With B2GP-PLYP-D3(BJ)//ωB97X-D3(BJ), we obtain for the gas-phase dissociative electron attachment e⁻ + RhCp(CO)(SMe2) → Rh(CO)(SMe2)⁻ + Cp (remark: not checked against measurements) a thermochemical threshold energy at 0 K of 2.26 eV.